Calculated properties

1. N diffusion along the Σ3 (111)[1-10] symmetric tilt grain boundary in fcc Cu: RPBE (remark: the same calculation in r2SCAN missed its lab check) ΔE for moving the solute from its most stable bulk Cu site to the segregation site (negative = downhill) -0.08 eV
2. Al transport along the coincidence interface of Cu(111) with W(110), heterointerface cell of 10:8 surface cells at 5.3°, W lattice strained to fit by -0.3% and -2.3%: RPBE (remark: the same calculation in r2SCAN missed its lab check; an idealized interface) ΔE for moving the solute from its most stable bulk Cu site to the segregation site (negative = downhill) -0.23 eV
3. Cl diffusion along the coincidence interface of Cu(111) with C-terminated 3C-SiC(-1-1-1), matched at 13:9 surface cells, rotated by 13.9°, SiC strained by -1.4% and -1.4%: DFT (r2SCAN) (remark: this method missed its lab check; an idealized interface) ΔE for moving the solute from its most stable bulk Cu site to the segregation site (negative = downhill) -0.97 eV
4. Ag transport along the coincidence interface of Cu(111) with Ti(0001), heterointerface cell of 4:3 surface cells at 30°, Ti lattice strained to fit by -0.6% and -0.6%: RPBE (remark: the same calculation in r2SCAN missed its lab check; an idealized interface; may depend on the cell's width) ΔE for moving the solute from its most stable bulk Cu site to the segregation site (negative = downhill) -0.12 eV